Computed values

Cd5ZnO6 [P-3m1], Vac_O^0 center (site 3 of 3), 36-atom cell, from the pure elements / r²SCAN / formation enthalpy: 3.6 eV
Ba3Sr2Ta2Nb2O15 [P3m1], Vac_O^0 center (site 2 of 5), 24-atom cell, from the pure elements / GGA-PBEsol / formation enthalpy: 6.3 eV
CZTS (Cu2ZnSnS4) [I-4], S_Sn^0 center, 32-atom cell, from the pure elements / PET-MAD-S 1.6 (machine-learned potential) / formation enthalpy: 3.2 eV
Ru4GeSi3 [R3], neutral Ge-on-Si antisite, 32-atom cell, from the pure elements / GGA-PBE (remark: doubtful: it includes the strain energy of another functional's geometry) / formation enthalpy: 0.8 eV
cubic antiperovskite Na3OCl, Vac_O^0 center, 35-atom cell, from the pure elements / MACE-MPA-0 (machine-learned potential) / formation enthalpy: 5.3 eV
NbWS2Te2 [P3m1], W_Nb^0 center, 24-atom cell, from the pure elements / MACE-MPA-0 (machine-learned potential) (remark: doubtful: it includes the strain energy of another functional's geometry) / formation enthalpy: 0.9 eV
Sn4Ge3Si5 [Cm], Vac_Si^0 center (site 1 of 5), 36-atom cell, from the pure elements / LDA (remark: doubtful: it includes the strain energy of another functional's geometry) / formation enthalpy: 1.4 eV
ordered Ge0.25Si0.75O2 [Cmmm], Vac_Si^0 center (site 1 of 2), 24-atom cell, from the pure elements / r²SCAN (remark: doubtful: it includes the strain energy of another functional's geometry) / formation enthalpy: 14.8 eV
GeSi3C3Sn [P3m1], neutral C vacancy (next to 3 Si and 1 Sn), 32-atom cell, from the pure elements / GGA-PBEsol (remark: doubtful: it includes the strain energy of another functional's geometry) / formation enthalpy: 1.2 eV
TaMoN2 [P3m1], Vac_Mo^0 center (site 2 of 2), 32-atom cell, from the pure elements / GGA-PBE / formation enthalpy: 0.6 eV
InGa3B2P6 [P3m1], neutral P vacancy (site 1 of 6), 36-atom cell, from the pure elements / GGA-PBEsol / formation enthalpy: 2.4 eV
Nb2O5, neutral O vacancy (site 1 of 5) in a sheet, 28-atom cell, O-rich / MACE-MPA-0 (machine-learned potential) / formation enthalpy: 5.5 eV
rock-salt zirconium nitride, Vac_Zr^0 center, 32-atom cell, N-rich / r²SCAN (remark: doubtful) / formation enthalpy: -1.1 eV
rock-salt niobium carbide [Fm-3m], Vac_Nb^0 center, 32-atom cell, Nb-rich / SevenNet-0 (machine-learned potential) / formation enthalpy: 3.7 eV
B20 chromium monosilicide, H_i^0 center, 32-atom cell, Cr-rich / LDA (remark: doubtful: it includes the strain energy of another functional's geometry) / formation enthalpy: -0.4 eV
GeBi3SbSe7 [P3m1], Sb_Se^0 center (site 5 of 7), 36-atom cell, from the pure elements / revTPSS (remark: doubtful: it includes the strain energy of another functional's geometry) / formation enthalpy: 1.6 eV